Calculations on a substrate-free Hf0.5Zr0.5O2 film 7 cation layers thick, cut parallel to the (001) plane of the tetragonal P42/nmc crystal (indexed on a 3.6 × 3.6 × 5.2 Å cell, Hf and Zr in alternate planes, bare) with r2SCAN+rVV10 (remark: not checked against measurements) yield a diagonal component of the surface stress tensor along the 5.06 Å cell edge (tension positive) of 1.99 N/m, an in-plane surface stress normal to the 5.06 Å lattice vector (positive = tensile) of 2.09 N/m and an absolute shear surface stress along the 5.06 Å lattice vector of 0.03 N/m.
With r2SCAN+rVV10, we obtain for a free-standing (001) film of 6 cation layers cut from polar orthorhombic (Pca21) ZrO2 (polar axis c, with 3 H2O taken up on each face and 1 × (H⁺ taken off on the positive face and H⁺ added on the negative face) per 27 Å² cell) (remark: not checked against measurements) a diagonal component of the surface stress tensor along the 5.06 Å cell edge (tension positive) of 0.11 N/m, an in-plane surface stress normal to the 5.06 Å lattice vector (positive = tensile) of -1.33 N/m and an absolute shear surface stress along the 5.06 Å lattice vector of 0.50 N/m.